Simulation summary

1. MnGeO<sub>4</sub> [C2/m, no. 12]: MS0 magnetic moment 0.50 μB per atom
2. Mn<sub>2</sub>AlGaN [P4/mmm, no. 123]: GGA-PBEsol magnetic moment 0.92 μB per atom
3. WCr<sub>2</sub>PtN [P4/mmm, no. 123]: r2SCAN meta-GGA magnetic moment 0.00 μB per atom
4. Y<sub>2</sub>Mn<sub>3</sub>OsSi<sub>4</sub> [P-4m2, no. 115]: GGA-PBEsol magnetic moment 0.59 μB per atom
5. Pd<sub>3</sub>NiAu<sub>2</sub> [P4/mmm, no. 123], spins ferromagnetic: PBEsol+SOC magnetic moment 0.22 μB per atom
6. SnV2S5Te [P3m1], +1.5% biaxial strain in the (0001) plane, other dimensions held: DFT-LDA magnetic moment 0.10 μB per atom
7. C<sub>14</sub>H<sub>12</sub>CoN<sub>2</sub>O<sub>10</sub> [P-1, no. 2], at 2 GPa: HSE06 hybrid DFT magnetic moment 0.08 μB per atom
8. Ni5Pd [P4/mmm]: r2SCAN+SOC magnetic moment 0.65 μB per atom
9. MnNi<sub>2</sub>Ga [P4/mmm, no. 123]: GGA-PBEsol magnetic moment 1.06 μB per atom; vs measured: MnNi2Ga (L21, Fm-3m): saturation moment per atom = 1.04 μB (spontaneous magnetisation at 4.2 or 5 K)
10. MnOs<sub>4</sub>Co<sub>2</sub>Pd [I4/mmm, no. 139]: r2SCAN meta-GGA (remark: doubtful: it relaxed to a cell whose proportions differ from the given one's by over 8%) magnetic moment 0.98 μB per atom
11. Ir<sub>2</sub>CoPdSi<sub>2</sub> [P3m1, no. 156], on the lattice of Ir2CoNiSi2: HISS magnetic moment 0.26 μB per atom
12. Y<sub>2</sub>MnNi<sub>4</sub>As<sub>3</sub> [P-4m2, no. 115]: r2SCAN meta-GGA magnetic moment 0.41 μB per atom